When YGe2 (I41/amd) is calculated with r²SCAN, the magnetic moment is 0.00 μB per atom.
We ran HSE on AlRhRu<sub>3</sub>TiZrSi (R3m) (temperature: 300) and found that its lattice thermal conductivity along c at 300 K by the Boltzmann equation in HSE06 is 18.77 W/(m K).
When NaCaSnBrCl4 (Cm) is calculated with r²SCAN+rVV10, the magnetic moment is 0.00 μB per atom.
We ran r²SCAN on Mg3Zn3Mn2Mo7ON14 (P3m1) and found that its largest atomic moment is 3.92 μB, its magnetisation is 0.00 T and its lead of parallel spins over the best other order is -171 meV per magnetic atom.
We ran GGA-PBEsol on Be<sub>3</sub>Ni<sub>2</sub>Si (R-3m) and found that its phonon-limited resistivity at 300 K is 11.7 μΩ cm.
We ran r²SCAN on chalcopyrite copper aluminum telluride and found that its energy above competing phases is -35 meV/atom.
We ran HSE on CsGe<sub>8</sub>H (P2<sub>1</sub>/m) and found that its calculated least direct gap is 0.70 eV.
When ZnSiAsP (I2<sub>1</sub>2<sub>1</sub>2<sub>1</sub>) is calculated with strained cells' levels (r²SCAN, without spin-orbit coupling), the electrons' deformation potential is 1.9 eV.